Computed values

Pd6NiBi in P4/mmm, uniaxial strain ∥ [001]: -2%
functional: r2SCAN meta-GGA
net magnetic moment: 0.23 μB per atom

Ag2CoSiTe4 in I-42m, +2.4% biaxial (001) strain at constant perpendicular cell length
functional: HSE06 hybrid DFT
net magnetic moment: 0.38 μB per atom

VBAsO in P4/nmm
functional: DFT-LDA
net magnetic moment: 0.66 μB per atom

RhPtNiGa in F-43m, +2.25% biaxial strain in the (110) plane
functional: DFT (PBEsol)
net magnetic moment: 0.23 μB per atom

Hf2TiIrO8 in C2/m, -4.5% biaxial (001) strain at constant perpendicular cell length
functional: DFT (PBEsol)
net magnetic moment: 0.07 μB per atom

CrTa4NbC6 in P2/m
functional: MS1
net magnetic moment: 0.19 μB per atom

L21 TiFe2Ga, -1.5% isotropic strain within the (001) plane
functional: r2SCAN meta-GGA
net magnetic moment: 0.23 μB per atom

Co4Ga in I4/m, -3.6% biaxial (001) strain at constant perpendicular cell length
functional: DFT-LDA
net magnetic moment: 0.80 μB per atom

CoNb2O6 in C2/m
functional: HSE06 hybrid DFT
net magnetic moment: 0.33 μB per atom

Co2NiSn in P4/mmm
functional: r2SCAN meta-GGA
remark: doubtful: it relaxed to a cell whose proportions differ from the given one's by over 8%
net magnetic moment: 0.82 μB per atom

W2CrTe4Se2 in P3m1, AFM stacking of FM (0001) layers
functional: HSE06 hybrid DFT
net magnetic moment: 0.00 μB per atom

Ru2CoAl2 in I4/mmm
functional: DFT (PBEsol)
net magnetic moment: 0.54 μB per atom